First-principles data

PBE predicts that CuNiLa$_{2}$Sb$_{4}$ (P$\bar{4}$m2, tetragonal) has an electronic density of states near the Fermi level (within about 0.2 eV) of 0.421 states/eV per atom.
LDA predicts that AuPtGe$_{2}$ (Pnnm, orthorhombic) has an electronic density of states near the Fermi level (within about 0.2 eV) of 0.383 states/eV per atom.
PBE gives LuYCo4 (F-43m) (no spin) an electronic density of states near the Fermi level (within about 0.2 eV) of 1.323 states/eV per atom and a relative energy (reference: run with ferromagnetic initial moments) of 40.57 meV per Co atom.
vdW-DF predicts that a sheet of SnBiAuTe4 has an electronic density of states near the Fermi level (within about 0.2 eV) of 0.710 states/eV per atom.
LDA predicts that NbTaCN (R3m, rhombohedral) has an electronic density of states near the Fermi level (within about 0.2 eV) of 0.294 states/eV per atom and a Fermi velocity averaged over the Fermi surface of 7.630 10⁵ m/s.
PW91 predicts that TiWO$_{4}$ (Cmmm, orthorhombic) has an electronic density of states near the Fermi level (within about 0.2 eV) of 0.630 states/eV per atom.
LDA predicts that AgNb (Cmmm, orthorhombic) (at the lattice parameters of MoAg) has an electronic density of states near the Fermi level (within about 0.2 eV) of 0.761 states/eV per atom and a Fermi velocity averaged over the Fermi surface of 6.166 10⁵ m/s.
PBE predicts that Al$_{2}$AgCo (P4/mmm, tetragonal) (-1.2% biaxial strain parallel to (001)) has an electronic density of states near the Fermi level (within about 0.2 eV) of 0.325 states/eV per atom, a Fermi velocity averaged over the Fermi surface of 6.807 10⁵ m/s, an electron spin polarization in an energy window around E$_{F}$ of 20.41 % and a largest on-site spin moment of 0.514 Bohr magnetons.
PBEsol predicts that PbCdH4 (P4/mmm) has an electronic density of states near the Fermi level (within about 0.2 eV) of 0.136 states/eV per atom.
PBE gives MgNb (Pm$\bar{3}$m, cubic) an electronic density of states near the Fermi level (within about 0.2 eV) of 1.150 states/eV per atom and a Fermi velocity averaged over the Fermi surface of 3.330 10⁵ m/s.
vdW-DF predicts that MoReS4 (P-6m2) has an electronic density of states near the Fermi level (within about 0.2 eV) of 0.547 states/eV per atom, an electron spin polarization in an energy window around E$_{F}$ of 15.92 % and a largest on-site spin moment of 0.390 Bohr magnetons.
SCAN gives Ni$_{3}$Pd (R$\bar{3}$m, rhombohedral) an electronic density of states near the Fermi level (within about 0.2 eV) of 1.139 states/eV per atom, a Fermi velocity averaged over the Fermi surface of 3.306 10⁵ m/s, an electron spin polarization in an energy window around E$_{F}$ of -72.70 % and a largest on-site spin moment of 0.839 Bohr magnetons.